First-principles data

When the orthorhombic Y2Sb (1 1 0) surface (space group Pnma, no. 62) (7.6 Å thick film) is calculated with AM05, the density of states within about 0.2 eV of the Fermi level is 1.379 states/eV per atom.
When the orthorhombic ordered PtGe0.5Sn0.5 (1 0 0) surface (space group Pmmn, no. 59) (4.0 Å thick film) is calculated with r2SCAN+SOC, the density of states within about 0.2 eV of the Fermi level is 0.565 states/eV per atom.
We ran rVV10 on a sheet of WV3Se8 (space group Cm) (2 layers) and found that its density of states within about 0.2 eV of the Fermi level is 0.356 states/eV per atom and its largest spin moment on one atom is 0.919 μB.
We ran r2SCAN+D4 on tetragonal ordered In0.5Al0.5S (space group I4/mcm, no. 140) and found that its density of states within about 0.2 eV of the Fermi level is 0.029 states/eV per atom.
When the tetragonal Y3Au2Ga (1 1 0) surface (space group P4/mmm, no. 123) (5.0 Å thick film) is calculated with PBEsol, the density of states within about 0.2 eV of the Fermi level is 1.339 states/eV per atom.
We ran r2SCAN+rVV10 on cubic CoNiAs (space group F-43m, no. 216) and found that its density of states within about 0.2 eV of the Fermi level is 0.730 states/eV per atom and its mean Fermi velocity is 3.165 10⁵ m/s.
We ran r2SCAN+SOC on the tetragonal Sc2Au3Ag (1 1 0) surface (space group P4mm, no. 99) (7.4 Å thick film) and found that its density of states within about 0.2 eV of the Fermi level is 0.653 states/eV per atom.
We ran rVV10 on a freestanding sheet of monoclinic TiSnSSe3 (space group Cm, no. 8) (1L) and found that its density of states within about 0.2 eV of the Fermi level is 0.236 states/eV per atom.
When tetragonal Ba2Ag3Se2S2 (space group I4/mmm, no. 139) is calculated with BEEF-vdW, the density of states within about 0.2 eV of the Fermi level is 0.226 states/eV per atom.
We ran PBEsol on the orthorhombic ScSbTe (1 0 0) surface (space group Pnma, no. 62) (15.0 Å thick film) and found that its density of states within about 0.2 eV of the Fermi level is 0.340 states/eV per atom.
We ran HSE06 on the orthorhombic UFeSi (0 1 0) surface (space group Pnma, no. 62) (7.7 Å thick film) and found that its density of states within about 0.2 eV of the Fermi level is 0.628 states/eV per atom.
When the hexagonal Zr2V3Pt (10-10) surface (space group P6_3/mmc, no. 194) (8.8 Å thick film) is calculated with r2SCAN+SOC, the density of states within about 0.2 eV of the Fermi level is 1.168 states/eV per atom.
When the tetragonal Ba2AgO4 (0 0 1) surface (space group I4/mmm, no. 139) (12.9 Å thick film) is calculated with LDA, the density of states within about 0.2 eV of the Fermi level is 0.523 states/eV per atom.
When hexagonal CrRh2 (space group P6_3/mmc, no. 194) is calculated with PBEsol, the density of states within about 0.2 eV of the Fermi level is 0.791 states/eV per atom, the shear modulus (Hill average) is 157.1 GPa, the Young's modulus (Hill average) is 397.2 GPa, the elastic constant C11 is 546.6 GPa, the elastic constant C12 is 171.2 GPa and the elastic constant C13 is 137.4 GPa.
When trigonal Au6GeBi2 (space group P-3m1, no. 164) is calculated with r²SCAN, the density of states within about 0.2 eV of the Fermi level is 0.308 states/eV per atom.
We ran PBEsol on the hexagonal Zr3Ti3Ge2Si (10-10) surface (space group P-62m, no. 189) (18.2 Å thick film) and found that its density of states within about 0.2 eV of the Fermi level is 0.788 states/eV per atom.
When the (010) surface of Mg2PtPd3 (space group Cmmm) (6.1 Å film) is calculated with optPBE-vdW, the density of states within about 0.2 eV of the Fermi level is 0.801 states/eV per atom.
When the hexagonal TaMoN2 (11-20) surface (space group P-6m2, no. 187) (5.7 Å thick film) is calculated with PBEsol, the density of states within about 0.2 eV of the Fermi level is 0.470 states/eV per atom.
We ran MS-B86bl on the orthorhombic NbSn (0 1 0) surface (space group Cmcm, no. 63) (10.2 Å thick film) and found that its density of states within about 0.2 eV of the Fermi level is 0.816 states/eV per atom.
When a thin (100)-oriented layer of ordered In0.25Ga0.75 (~8 Å thick ({110} of the parent tetragonal lattice)) is calculated with HISS, the density of states within about 0.2 eV of the Fermi level is 0.307 states/eV per atom.
When the (100) surface of HfMoGe (space group Pnma) (10.4 Å film) is calculated with HSE12s, the density of states within about 0.2 eV of the Fermi level is 0.447 states/eV per atom.
When rhombohedral V2WMo2 (space group R-3m, no. 166) is calculated with HSE06, the density of states within about 0.2 eV of the Fermi level is 0.457 states/eV per atom.
We ran HSE03 on a thin (100)-oriented layer of PdAgF4 (~11 Å thick ({110} of the parent tetragonal lattice)) and found that its density of states within about 0.2 eV of the Fermi level is 0.139 states/eV per atom.
When a thin (010)-oriented layer of V4Ni2P3 (~10 Å slab cut parallel to {10-10} of the hexagonal parent structure, with W occupying the outermost V sites) is calculated with PBEsol, the density of states within about 0.2 eV of the Fermi level is 0.742 states/eV per atom.